CuAl2Cr3Se8 (R3m, no. 160), evaluated at temperature T = 300 K by r2SCAN meta-GGA => cubic forces at classical thermal displacements percent of harmonic 17, four phonon percent of heat carrying phonons scattering 5, tunnelling percent of conductivity 2
SrNi(SO4)2 (R-3, no. 148), evaluated at temperature T = 300 K by r2SCAN+U => lattice thermal conductivity 2.5 W/(m K), isotopically pure lattice thermal conductivity 2.5 W/(m K), lattice thermal conductivity in 100 nm grains 2.1 W/(m K), lattice thermal diffusivity 1.1 mm²/s, isochoric heat capacity 2.35 MJ/(m³ K), heat capacity weighted anharmonic linewidth percent of frequency 2.5
Cu2MgGeTe4 (I-42m) by r2SCAN+rVV10 and r2SCAN => largest shear thickness coupling k2 0.0 %, largest clamped film e31f 0.05 C/m², largest harvesting figure 0 GPa
Ba(ClO3)2 (Fdd2, no. 43) by r2SCAN meta-GGA => refractive indices for light polarised (along a) 1.604, refractive indices for light polarised (along b) 1.610, refractive indices for light polarised (along c) 1.553
Al4SiC4 (P63mc, no. 186) by r2SCAN+SOC => undoped conductivity over relaxation time (a, 900 K) 0.0025 ×10¹⁸ per Ω m s
BaCr2S4 (Pmmn, no. 59), evaluated at temperature T = 300 K by r2SCAN meta-GGA => frequency below which heat is carried in 100 nm grains (50%) 107 cm-1, frequency below which heat is carried in 100 nm grains (90%) 203 cm-1
buckhornite (Pb2BiAuTe2S3), evaluated at temperature T = 300 K by r2SCAN+rVV10 => frequency below which heat is carried in 100 nm grains (50%) 48 cm-1, frequency below which heat is carried in 100 nm grains (90%) 150 cm-1
CdGaAsS (R3m, no. 160), electron carriers by HSE06+SOC => highest power factor over relaxation time (300 K) 1.2 ×10¹⁰ W/(m K² s), highest power factor over relaxation time (600 K) 3.2 ×10¹⁰ W/(m K² s), highest power factor over relaxation time (900 K) 5.8 ×10¹⁰ W/(m K² s)